Computed values

[transition-state theory on r²SCAN+rVV10] GeSe₂ (amorphous), one NH3 molecule (remark: not checked against measurements; a learned potential made the glass; uncertain by an order of magnitude or more; a real film may be far more permeable; in some cells a lower path may be missing, or the top is approximate, as no saddle converged, or one of the path's saddles is unconfirmed, so the barrier may be too low): log10 of the permeability in mol/(m s Pa) (dilute gas, 200 °C, median over 5 cells) = -18.3, log10 of the permeability in mol/(m s Pa) (dilute gas, 400 °C, median over 5 cells) = -17.2
[r2SCAN] diniobium nitride [P3̄1m, no. 162], Sbᵢ (remark: not checked against measurements; a lower, disordered structure isn't counted; it pushes an atom of N off its site): solution energy (against bulk Sb) = 7.94 eV
[ωB97X-D3(BJ)] TS for gas-phase protolytic ligand exchange between HfCl₄ and HN(CH₃)₂ forming Hf(N(CH₃)₂)Cl₃ with release of HCl, reaction path with 2S+1 = 1: magnitude of the imaginary frequency = 33 cm-1, total Hirshfeld charge on the first reactant's atoms = -0.07 e
[PBE0-D3(BJ) on r²SCAN+rVV10 geometries] Nb₂O₅ (amorphous), one triplet O2 molecule, at one cell's bottleneck, in a ring of 8 Nb and 8 O atoms, centred 1.94 Å from the nearest atom of the undisturbed glass, closest contact O to O 2.37 Å (remark: not checked against measurements; a learned potential made the glass; bonds of the glass change; the search can miss sites where the gas takes an electron or reacts; a lower path may be missing; counted from a lower form of the glass): barrier to diffusion (highest point of the easiest path through the glass, relative to the lowest site) = 2.03 eV
[DLPNO-CCSD(T)/CBS//B3LYP-D4 plus ωB97M-V/SMD solvation] reaction of HOCl with SiH₂(GeH₃)₂ in water to give HCl and SiH(OH)(GeH₃)₂, 1 M undissociated species in pure water, implicit solvent only (remark: checked against only a few measurements): Gibbs energy of reaction at 25 °C = -322.5 kJ/mol
[RPBE at r²SCAN's lattice] 3C-silicon carbide [F4̄3m, no. 216], N_{C}-Va_{Si} complex, 3C polytype, charge -1, C3v symmetry, atom: the defect's N, with 3 Si as neighbours: single-atom (Einstein) wavenumber (stiffest axis, with all other atoms held) = 733 cm-1
[r2SCAN] amorphous mixed oxide of indium, gallium and zinc in the atomic proportions 4:2:3, Ga atom (neighbours O at 1.84 and 1.88 Å; H at 1.56 and 1.67 Å; nearest metal Zn at 2.93 Å; 1.55 Å from the defect) at an O vacancy holding two H (charge 0; as two H on metals; the missing O was bonded to 1 In, 1 Ga and 2 Zn; nearest metals Ga at 1.6 Å, Zn at 1.9 Å, In at 2.5 Å, Zn at 2.7 Å and Zn at 3.4 Å) (remark: not checked against measurements; a learned potential made the glass; with the core hole its sign may differ): initial-state Ga 1s binding-energy shift (relative to its element's mean in the defect-free film) = 0.26 eV, initial-state Ga 1s binding-energy shift (relative to the same atom without the defect) = 0.31 eV
[DD-r²SCAN] wurtzite GaN [P63mc], Fe on Ga's site next to a vacancy of Ga, in its lowest form at each charge (remark: the spin is unsure; not checked against measurements): lowest principal value of the elastic dipole (positive if it expands the crystal) (charge +1, Fermi level at the valence band top) = 6.9 eV, middle principal value of the elastic dipole (positive if it expands the crystal) (charge +1, Fermi level at the valence band top) = 9.4 eV, highest principal value of the elastic dipole (positive if it expands the crystal) (charge +1, Fermi level at the valence band top) = 10.4 eV